First-principles data

Task: estimate the r²SCAN result for Sc2Mg3Al3 (space group Pm, no. 6).
Answer: interband ε2 (3 eV) 15 and interband ε2 (5 eV) 7.5

Q: What does r²SCAN give for PrAuIn (space group P-62m, no. 189)?
A: The interband ε2 (3 eV) is 16 and the interband ε2 (5 eV) is 6.6.

Task: estimate the r²SCAN result for Pt3Bi2 (space group Ibam, no. 72).
Answer: interband ε2 (0.5 eV) 102, interband ε2 (0.75 eV) 66, interband ε2 (1 eV) 48, interband ε2 (1.25 eV) 36, interband ε2 (1.5 eV) 27 and interband ε2 (2 eV) 18

Task: estimate the r²SCAN result for MgAu6In (space group Amm2, no. 38).
Answer: interband ε2 (0.5 eV) 131, interband ε2 (0.75 eV) 54, interband ε2 (1 eV) 26, interband ε2 (1.25 eV) 15, interband ε2 (1.5 eV) 9.4 and interband ε2 (2 eV) 5.4

Task: estimate the r²SCAN result for MgPt2Cu (space group P4/mmm, no. 123).
Answer: interband ε2 (3 eV) 13 and interband ε2 (5 eV) 6.1

Q: What does r²SCAN give for Nd4MgIr (space group F-43m, no. 216)?
A: The interband ε2 (3 eV) is 12 and the interband ε2 (5 eV) is 4.5.

Q: What does r²SCAN give for Ca3ScAl8 (space group R3m, no. 160)?
A: The interband ε2 (3 eV) is 13 and the interband ε2 (5 eV) is 5.6.

Task: estimate the r²SCAN result for Sc4VRu5 (space group P4/mmm, no. 123).
Answer: interband ε2 (0.5 eV) 43, interband ε2 (0.75 eV) 27, interband ε2 (1 eV) 25, interband ε2 (1.25 eV) 31, interband ε2 (1.5 eV) 21 and interband ε2 (2 eV) 21

Task: estimate the r²SCAN result for Ca2YMg3 (space group P4/mmm, no. 123).
Answer: interband ε2 (3 eV) 8.9 and interband ε2 (5 eV) 3.1

Task: estimate the r²SCAN result for Sr3Al4Sn2 (space group P-62m, no. 189).
Answer: interband ε2 (3 eV) 13 and interband ε2 (5 eV) 3.3

Task: estimate the r²SCAN result for Ca3Ni4Si4 (space group Immm).
Answer: interband ε2 (3 eV) 6.8 and interband ε2 (5 eV) 6.0

Task: estimate the r²SCAN result for Mg7Zn2Al2 (space group C2/m).
Answer: interband ε2 (0.5 eV) 152, interband ε2 (0.75 eV) 120, interband ε2 (1 eV) 89, interband ε2 (1.25 eV) 62, interband ε2 (1.5 eV) 38 and interband ε2 (2 eV) 17

Task: estimate the r²SCAN result for HfVFe4 (space group F-43m, no. 216).
Answer: interband ε2 (3 eV) 14 and interband ε2 (5 eV) 8.5

Task: estimate the r²SCAN result for CmRhIr (space group Imma, no. 74).
Answer: interband ε2 (3 eV) 16 and interband ε2 (5 eV) 9.3

Q: What does r²SCAN give for Sr2Ag5Ga5 (space group Pmmm)?
A: The interband ε2 (0.5 eV) is 66, the interband ε2 (0.75 eV) is 45, the interband ε2 (1 eV) is 26, the interband ε2 (1.25 eV) is 24, the interband ε2 (1.5 eV) is 20 and the interband ε2 (2 eV) is 15.

Q: What does r²SCAN give for Y5Si2B8 (space group P4/mbm, no. 127)?
A: The interband ε2 (0.5 eV) is 37, the interband ε2 (0.75 eV) is 29, the interband ε2 (1 eV) is 23, the interband ε2 (1.25 eV) is 19, the interband ε2 (1.5 eV) is 18 and the interband ε2 (2 eV) is 14.

Q: What does r²SCAN give for HfZrCSe (space group P-6m2, no. 187)?
A: The interband ε2 (3 eV) is 7.7 and the interband ε2 (5 eV) is 10.

Q: What does r²SCAN give for Sc5ZrP6 (space group C2/m)?
A: The interband ε2 (3 eV) is 12 and the interband ε2 (5 eV) is 10.

Q: What does r2SCAN+rVV10 give for Ca4BiSbN (space group I4mm, no. 107)?
A: The interband ε2 (0.5 eV) is 17, the interband ε2 (0.75 eV) is 9.9, the interband ε2 (1 eV) is 13, the interband ε2 (1.25 eV) is 5.0, the interband ε2 (1.5 eV) is 3.1 and the interband ε2 (2 eV) is 0.19.

Q: What does r2SCAN+rVV10 give for PdSn4P2 (space group P2/m, no. 10)?
A: The interband ε2 (3 eV) is 15 and the interband ε2 (5 eV) is 9.2.

Task: estimate the r²SCAN result for HoRh2 (space group Fd-3m, no. 227).
Answer: interband ε2 (3 eV) 15 and interband ε2 (5 eV) 7.6

Task: estimate the r²SCAN result for La2NiIrGa (space group P4/nmm, no. 129).
Answer: interband ε2 (3 eV) 14 and interband ε2 (5 eV) 6.7

Q: What does r2SCAN+rVV10 give for Ti2Se2S (space group R-3m)?
A: The interband ε2 (3 eV) is 15 and the interband ε2 (5 eV) is 6.1.

Task: estimate the r²SCAN result for CuZn2 (space group C2/m, no. 12).
Answer: interband ε2 (3 eV) 20 and interband ε2 (5 eV) 4.2

Q: What does r²SCAN give for VNiIrGa (space group I-4m2)?
A: The interband ε2 (0.5 eV) is 38, the interband ε2 (0.75 eV) is 38, the interband ε2 (1 eV) is 43, the interband ε2 (1.25 eV) is 38, the interband ε2 (1.5 eV) is 26 and the interband ε2 (2 eV) is 26.

Q: What does r²SCAN give for TiPd8Sn2 (space group C2/m)?
A: The interband ε2 (3 eV) is 13 and the interband ε2 (5 eV) is 6.3.

Q: What does r²SCAN give for Pd6Ag5Zn (space group Cmmm, no. 65)?
A: The interband ε2 (3 eV) is 10 and the interband ε2 (5 eV) is 4.8.

Q: What does r²SCAN give for Ca2Pd6Sb (space group C2/m, no. 12)?
A: The interband ε2 (3 eV) is 9.6 and the interband ε2 (5 eV) is 5.0.

Task: estimate the r²SCAN result for Ca5MgZn4 (space group P4/mmm, no. 123).
Answer: interband ε2 (0.5 eV) 44, interband ε2 (0.75 eV) 14, interband ε2 (1 eV) 6.7, interband ε2 (1.25 eV) 4.8, interband ε2 (1.5 eV) 5.5 and interband ε2 (2 eV) 9.4

Q: What does r²SCAN give for AuZn (space group P213, no. 198)?
A: The interband ε2 (3 eV) is 8.2 and the interband ε2 (5 eV) is 3.9.

Q: What does r²SCAN give for Co2NiInN (space group P4/mmm, no. 123)?
A: The interband ε2 (0.5 eV) is 43, the interband ε2 (0.75 eV) is 29, the interband ε2 (1 eV) is 18, the interband ε2 (1.25 eV) is 15, the interband ε2 (1.5 eV) is 16 and the interband ε2 (2 eV) is 15.

Q: What does r²SCAN give for SrRh2Sn2 (space group I4/mmm, no. 139)?
A: The interband ε2 (0.5 eV) is 35, the interband ε2 (0.75 eV) is 27, the interband ε2 (1 eV) is 24, the interband ε2 (1.25 eV) is 20, the interband ε2 (1.5 eV) is 22 and the interband ε2 (2 eV) is 14.